Calculated properties

ScSbS3 (R3m) was studied in hybrid DFT (HSE06), where its theoretical direct gap Eg^dir equals 1.70 eV.